Computed values

Q: What does r2SCAN+SOC give for Ti4TaC5 in I4/m (at 10 GPa)?
A: The electronic density of states near the Fermi level (within about 0.2 eV) is 0.194 states/eV per atom.

Task: estimate the TASK result for IrB2 (iridium boride) in Pmmn (at 20 gigapascals).
Answer: electronic density of states near the Fermi level (within about 0.2 eV) 0.244 states/eV per atom

Q: What does HSE06 give for NbSn2S5Se in P3m1 (-1.5% strain applied along the [11-20] axis)?
A: The electronic density of states near the Fermi level (within about 0.2 eV) is 0.190 states/eV per atom.

Experiment gives CoNi (Fm-3m) at ambient pressure an ordered moment of 1.8 μB (for Co, neutron diffraction).
Q: What does HSE06 give for intermetallic CoNi in Pmma (at 10 gigapascals)?
A: The electronic density of states near the Fermi level (within about 0.2 eV) is 0.375 states/eV per atom, the spin polarization near the Fermi level is -48.44 % and the largest atomic spin magnetic moment is 2.151 μ_B.

Q: What does PBEsol give for intermetallic PtCo2Ni2Al5 in R3m?
A: The electronic density of states near the Fermi level (within about 0.2 eV) is 0.653 states/eV per atom.

Q: What does r²SCAN give for intermetallic Ca2Pd3AgGa4 in P-4m2 ((001) biaxial strain, ε = +1%)?
A: The electronic density of states near the Fermi level (within about 0.2 eV) is 0.525 states/eV per atom and the mean in-plane normal stress in the tension-positive convention is 0.293 GPa.

Task: estimate the LDA result for Ru2CoNiSi4 in Cmmm (+1% biaxial strain in the (010) plane) (remark: doubtful: the average over energy may be far from the value at the Fermi level itself, and can even change the other way).
Answer: electronic density of states near the Fermi level (within about 0.2 eV) 0.645 states/eV per atom

Task: estimate the r²SCAN result for intermetallic VRu3 in Pm-3m (using the VCo3 cell parameters).
Answer: electronic density of states near the Fermi level (within about 0.2 eV) 0.768 states/eV per atom and average vF 6.432 10⁵ m/s

Task: estimate the PBEsol result for Fe2PdB2 (iron palladium boride) in P4/mbm.
Answer: electronic density of states near the Fermi level (within about 0.2 eV) 0.730 states/eV per atom, spin polarization near the Fermi level -29.40 %, largest atomic spin magnetic moment 1.797 μ_B, MAE per atom (> 0 for easy axis) -0.116 meV per atom, Ku -1.988 MJ/m³ and orbital moment of the most magnetic element 0.032 μ_B

Q: What does OFR2 give for intermetallic ZrAgGa in P6_3/mmc (using the ZrCuGa cell parameters)?
A: The electronic density of states near the Fermi level (within about 0.2 eV) is 0.724 states/eV per atom.

Q: What does PBEsol give for Ni2CuIn4 in R-3m (on the lattice of Ni2CuSn4)?
A: The electronic density of states near the Fermi level (within about 0.2 eV) is 0.519 states/eV per atom, the Voigt–Reuss–Hill shear modulus is 25.24 GPa, the Young's modulus E in the Hill approximation is 69.37 GPa, the c11 is 117.9 GPa, the c12 is 80.24 GPa and the c13 is 79.51 GPa.

Q: What does rev-vdW-DF2 give for La2Ni2SnSiAs2 in P4mm?
A: The electronic density of states near the Fermi level (within about 0.2 eV) is 0.617 states/eV per atom.

Task: estimate the TM result for intermetallic WCo4Pt in F-43m.
Answer: electronic density of states near the Fermi level (within about 0.2 eV) 1.504 states/eV per atom, spin polarization near the Fermi level -56.50 % and largest atomic spin magnetic moment 1.381 μ_B

Task: estimate the r²SCAN result for intermetallic MnRh2In in P4/mmm.
Answer: electronic density of states near the Fermi level (within about 0.2 eV) 0.396 states/eV per atom, average vF 4.439 10⁵ m/s, spin polarization near the Fermi level 39.42 % and largest atomic spin magnetic moment 4.042 μ_B

Task: estimate the HSE06 result for ZrCoGe2 (zirconium cobalt germanide) in P4/nmm.
Answer: electronic density of states near the Fermi level (within about 0.2 eV) 0.295 states/eV per atom

Task: estimate the PBEsol result for intermetallic Mn2NiIn3 in P4/mmm.
Answer: electronic density of states near the Fermi level (within about 0.2 eV) 0.652 states/eV per atom, spin polarization near the Fermi level -15.04 % and largest atomic spin magnetic moment 3.036 μ_B